Computed values

With OFR2, we obtain for Ga substituting for Al in LaYPd4Al2 (P-6m2) (1 in 8) (remark: doubtful: it includes the strain energy of another functional's geometry) a substitution energy of 0.16 eV. Calculations on a S dopant on a P site in InGa3PAs3 (P3m1) (on 1 of 4 sublattice sites) with PBEsol+D3 (remark: doubtful: it includes the strain energy of another functional's geometry) yield a substitution energy of -0.08 eV. Calculations on an Ir dopant on a S site in InS (Pnnm) (on 1 of 16 sublattice sites) with PET-OMAD-S (machine-learned potential) yield a substitution energy of 2.52 eV. Calculations on a Br dopant on a S site (site 1 of 3) in Ge2Sb4S3Te5 (Cm) (on 1 of 9 sublattice sites) with PET-OMAD-S (machine-learned potential) (remark: doubtful: it includes the strain energy of another functional's geometry) yield a substitution energy of 0.14 eV. Calculations on a Co dopant on a Mn site in Mn2Ni5Si (Pbam) (on 1 of 8 sublattice sites) with PBEsol yield a substitution energy of 0.56 eV. With HSE06, we obtain for Bi substituting for Y (site 2 of 2) in Y3SnTe2 (C2/m) (1 in 15) (remark: doubtful: it includes the strain energy of another functional's geometry) a substitution energy of 2.82 eV. With r2SCAN, we obtain for a S dopant on an As site in K3BAs2 (C2/c) (on 1 of 8 sublattice sites) a substitution energy of -0.37 eV. With r2SCAN, we obtain for a Be dopant on a Zn site in cubic ZnS (on 1 of 16 sublattice sites) a substitution energy of -0.32 eV. With PBEsol, we obtain for a La dopant on a Nb site in D022 NbAl3 (I4/mmm) (on 1 of 9 sublattice sites) a substitution energy of 2.47 eV. Calculations on a Ge dopant on an In site in In2SnO5 (Cmcm) (on 1 of 8 sublattice sites) with r²SCAN+SOC (remark: doubtful: it includes the strain energy of another functional's geometry) yield a substitution energy of 1.55 eV. With vdW-DF2, we obtain for a Pd dopant on an Ag site in SrAg3Al2 (P6/mmm) (on 1 of 18 sublattice sites) a substitution energy of -1.25 eV. Calculations on Cd substituting for Al in TiMo5Al2 (P-4m2) (1 in 8) with HSE06 (remark: doubtful: it includes the strain energy of another functional's geometry) yield a substitution energy of 2.58 eV. Calculations on an In dopant on a B site (next to 1 F and 3 O) in BiB2O4F (P3_2) (on 1 of 6 sublattice sites) with r²SCAN+D3(BJ) yield a substitution energy of 3.54 eV. Calculations on a Cu dopant on a Mg site in MgZnSiO4 (Pmc2_1) (on 1 of 4 sublattice sites) with PBEsol yield a substitution energy of 4.92 eV. Calculations on a Tl dopant on an Al site (13-fold site) in Mn2FeAl3 (P4/mmm) (on 1 of 12 sublattice sites) with PBEsol yield a substitution energy of 2.79 eV. With vdW-DF2, we obtain for a Ta dopant on a Sc site in Sc2BiSe (R-3m) (on 1 of 14 sublattice sites) (remark: doubtful: it includes the strain energy of another functional's geometry) a substitution energy of 3.32 eV.